Calculated properties

At the r2SCAN level, Ag2Hg [P-6m2, #187] (remark: doubtful: it includes the strain energy of another functional's geometry) shows an energy relative to the P6/mmm structure of -22.85 meV/atom.
At the r2SCAN level, face-centered cubic Hg (remark: doubtful: it includes the strain energy of another functional's geometry) shows an energy relative to the P6/mmm structure of 22.35 meV/atom.